Simulation summary

With ωB97X-D3(BJ), we obtain for the gas-phase reaction WF6 + Si(OSiH3)3 → WF5 + SiF(OSiH3)3 (second reactant: a molecular model of an E′ centre, which is a threefold Si with an unpaired electron; surface modeled: silica) a reaction entropy at 298 K and 1 bar of 19.8 J/(mol K). Calculations on gas-phase ligand exchange between GeCl4 and SiF4 to form GeCl3F and SiClF3 with ωB97M-V//ωB97X-D3(BJ) (remark: not checked against measurements) yield a reaction enthalpy at 298 K of 57.4 kJ/mol, a Gibbs energy of reaction at 100 °C and 1 bar of 48.2 kJ/mol, a Gibbs energy of reaction at 200 °C and 1 bar of 45.6 kJ/mol, a Gibbs energy of reaction at 300 °C and 1 bar of 42.9 kJ/mol and a Gibbs energy of reaction at 400 °C and 1 bar of 40.3 kJ/mol. Calculations on the etch step *Hf + *OH + HCl(g) → *Hf-Cl + H2O(g) (HCl turning OH into H2O) on amorphous HfO2 with an OH coverage of 6.7 nm⁻² (1.19 nm² cell) with r²SCAN+rVV10 (remark: one patch of a glass that a learned potential made) yield a zero-point correction to the reaction energy (from the separated reactants to the separated products) of 0.06 eV. With r2SCAN, we obtain for a Ni substitutional on B (Ni_B) in zinc-blende BN (net spin 2 μB at charge +1 and 3 μB at charge 0) (remark: such energies were too low in their lab check) a vertical emission energy if radiative (electron capture at charge +1) of 4.54 eV and a vertical photoionization energy (hole release from charge +1) of 0.46 eV. Calculations on the ligand transfer F* + AlCl3 → Cl* + AlFCl2, which hands Cl to a top Si atom (originally bonded to 3 O and 1 F) on amorphous SiO2 with 4.1×10¹⁴ F atoms/cm² (1.45 nm² cell) with RPBE//r²SCAN+rVV10 (remark: r2SCAN+rVV10 missed its lab check on barriers; a higher saddle may lie on the way; one patch of a glass that a learned potential made; the surface is metastable, as it has a lower form) yield an activation barrier (from the adsorbed state) of 0.78 eV, a transition-state energy (relative to the separated reactants) of 0.81 eV, a reverse barrier (from the adsorbed products) of 0.55 eV and an overall barrier (largest rise from any state to a later one, desorption included) of 0.81 eV. With LAK on r²SCAN geometries, we obtain for an H atom (neighbours In at 1.79 Å (which has 4 O), Zn at 2.12 Å (4 O); nearest O at 2.37 and 2.58 Å) at an O vacancy with one H 2.7 Å away (charge 0; as H on metal; the missing O was bonded to 1 In, 1 Ga and 2 Zn; the metals nearest to the vacant site are Ga at 1.7 Å, In at 2.0 Å, Zn at 2.8 Å, Zn at 3.0 Å and Zn at 3.0 Å) in amorphous In-Ga-Zn oxide (In:Ga:Zn = 3:1:2) (remark: a learned potential made the glass; it may ionize in a larger cell; this form is never the stable one in HSE06) a net s spin on the atom (in its PAW sphere) of 0.026 electrons. With r2SCAN, we obtain for a Zn atom (bonded to 4 O; 2.50 Å from the defect) at interstitial H (charge -1; as a hydroxyl; nearest metals Zn at 2.4 Å, Zn at 2.5 Å, Zn at 2.5 Å, Zn at 2.5 Å and In at 3.1 Å) in amorphous In-Zn oxide (In:Zn = 1:2) (remark: not checked against measurements; a learned potential made the glass; it may ionize in a larger cell; metals trap two of the electrons, and in HSE06 such forms are almost never as stable as charge +1; includes a lasting rearrangement of the glass; without the cell's charged background, about 0.2 eV higher per unit of positive charge; with the core hole its sign may differ) an initial-state Zn 1s binding-energy shift (relative to its element's mean in the defect-free film) of 0.20 eV and an initial-state Zn 1s binding-energy shift (relative to the same atom without the defect) of 0.14 eV. With G0W0@ωB97X-D3(BJ)//ωB97X-D3(BJ), we obtain for gaseous ZnEt(SH) (name: ethyl(sulfanyl)zinc) (remark: not checked against measurements) a binding energy of occupied level 2 (counted from the highest, with levels of like energy grouped) of 9.7 eV, a binding energy of occupied level 3 (counted from the highest, with levels of like energy grouped) of 11.5 eV, a binding energy of occupied level 4 (counted from the highest, with levels of like energy grouped) of 12.6 eV, a binding energy of occupied level 5 (counted from the highest, with levels of like energy grouped) of 13.0 eV, a binding energy of occupied level 6 (counted from the highest, with levels of like energy grouped) of 13.6 eV and a binding energy of occupied level 7 (counted from the highest, with levels of like energy grouped) of 14.6 eV. With PBEsol (partly with r²SCAN force constants) + T-matrix and Boltzmann transport, we obtain for a Li substitutional on Ga (Li_Ga) in ZnInGaO4 (R3m) (ordered model, charge -2, no free-carrier scattering, 1e20 defects/cm³) (remark: the same calculation in r2SCAN missed its lab check on dopants that give free carriers; the defect's scattering is probably a little low; the real, disordered material conducts heat much less well) a mean phonon-defect scattering rate (1.5 THz) of 4.3 ns⁻¹ and a mean phonon-defect scattering rate (3 THz) of 23 ns⁻¹. Calculations on chd adsorbed on Al/Ru-terminated RuAl(110) (chd: 1,3-cyclohexadiene) with rev-vdW-DF2 (remark: this method missed its lab check) yield an adsorption energy (negative if bound) of -2.12 eV and a formation energy (against CH4(g) and H2(g)) of 4.43 eV. With rev-vdW-DF2//r²SCAN+rVV10, we obtain for trifluoroacetylacetone (enol) adsorbed on bare monoclinic ZrO2(-111) (coverage 0.75 per nm², reacted: split into C5H4O2F3 (on Zr) and H (on O), 1 O-H bond opened) (remark: not checked against measurements; other products may be lower) a reactive adsorption energy from the gas (negative if exothermic) of -2.41 eV. With ωB97M-V//r²SCAN+rVV10, we obtain for the reaction Zr(NH3)2* + 4 F* → Zr vacancy + ZrF4(NH3)2(g) at a top Zr atom (originally bonded to 6 F) on β-ZrF4(-111) surface (1.80 nm² cell) (remark: not checked against measurements; a state may be metastable) a desorption energy of the etch product of 3.03 eV. With r²SCAN-D4//ωB97X-D3(BJ), we obtain for the gas-phase reaction WCl5 + Si(OH)(NH2)3 → W(OSi(NH2)3)Cl4 + HCl (second reactant: a molecular model of a silanol on nitride; surface modeled: silicon nitride) (remark: not checked against measurements; the new group bends back onto the metal, which a surface may not allow; strong spin-orbit coupling is left out) a reaction enthalpy at 298 K of -103.0 kJ/mol. With ωB97M-V/SMD//B3LYP-D4, we obtain for the second transition state in the aqueous cleavage of the Si-Si bond of SiH3-SiH3 (a cluster model of silicon) by water (4 further explicit waters, in pure water, associative path; at this point: Si-Si breaks) a Si-Si Wiberg bond order (bond to the leaving group) of 0.48, an intrinsic atomic orbital charge on the central Si of 0.82 e and an intrinsic atomic orbital charge on the leaving Si of -0.10 e. Calculations on the reaction Ru(CH2CHCHCH2)(PhEt)* → Ru(cyclo[C(CH2CH2)CHCHCHCHCH])(CH2CHCHCH2)* + H* on Ru(10-15) precovered with 5.9 NH per nm² (1.69 nm² cell, PhEt: ethylbenzene) with optB88-vdW//rev-vdW-DF2 (remark: the same calculation in rev-vdW-DF2 missed its lab check on clean surfaces' barriers; the layer rearranges into a higher form than its reference, and a lower one may exist; the barrier may be far too high, as the path may not begin at the reactant's lowest pose; the search may have missed a lower arrangement of the layer) yield an activation barrier from the adsorbed reactant of 1.13 eV. Calculations on gaseous OSiMe3 (name: trimethylsiloxyl radical) with binary-encounter-Bethe (BEB) theory on G0W0 levels//ωB97X-D3(BJ) (remark: not checked against measurements) yield an electron energy at the peak of the ionization cross section of 74 eV.